| Crystal | Space group | System | Theory | Result |
|---|---|---|---|---|
| zirconium diarsenide | Pnma | neutral vacant Zr site ($\mathrm{Va_{Zr}}$), in the zirconium-rich limit, using a cell of 24 atoms | PBE | formation energy 4.0 eV |
| ordered SrPd$_2$AsSb$_{0.5}$P$_{0.5}$ | P4mm | neutral As antisite on the Pd site ($\mathrm{As_{Pd}}$) (next to 2 As and 2 P), 30-atom supercell | PBE | mean outward relaxation of the nearest neighbours around the defect 0.221 Å; greatest distance moved by any host atom 0.476 Å |
| CoNi$_3$Si$_4$ | Pm | - | PBEsol | atomic volume 12 Å³/atom |
| ordered WS$_{1.5}$Se$_{0.5}$ | P3m1 | - | B3LYP | calculated widest band gap in the vicinity of the Fermi level 1.880 eV; calculated energy of the lowest unoccupied state relative to the highest occupied state 1.880 eV |
| W$_2$Ni (100) | I4/mmm | film thickness 8.0 Å | PBEsol | surface formation energy 3.0 J m-2 |
| TaZrCu (100) | I4mm | film thickness 4.3 Å | PBEsol | electronic density of states near the Fermi level (within about 0.2 eV) 1.325 states/eV per atom |
| zinc-blende ZnS (110) | - | film thickness 3.8 Å | PBEsol | surface formation energy 0.4 J m-2 |
| ordered HfS$_{0.5}$SeTe$_{0.5}$ | Pm | - | r2SCAN+D3(BJ) | unit-cell parameter a 6.441 Å; length of lattice vector b 3.775 Å; c 6.523 Å |